TlNi₂S₃ (P3̄m1)
functional: r²SCAN
remark: without LO-TO splitting
highest phonon wavenumber at q = 0 (without LO–TO splitting): 376 cm^-1

NaSn2F5 (Ccce), start: r²SCAN
functional: GW (G₀W₀@r2SCAN)
computed E_gap: 5.8 eV

InOI (Pmmn)
functional: HSE
computed E_gap: 2.1 eV

K₃Nb(O₂)₄ (I4̄2m)
functional: r2SCAN, of the electrons alone, at long wavelengths
n: 1.632
refractive index anisotropy (Δn): 0.005

MoGeAs (C2/m)
functional: r2SCAN+rVV10
volume: 17 Å^3/atom

Sc₂(CN₂)₃ (P6₃/mcm), gap: HSE06, wavelength: 589, thickness: 500
functional: r²SCAN
computed Kane parameter E_p for the transition across the lowest direct bandgap: 0.00 eV

Rb₃GeF₇ (P4/mbm)
functional: r²SCAN
crystallographic density D_x: 4.06 g/cm³
energy above the lowest-energy combination of other phases: -2 meV/atom
cohesive energy per atom: 4.10 eV per atom

B1 ScS
functional: GGA-PBEsol
magnetic moment: 0.0 μ_B/atom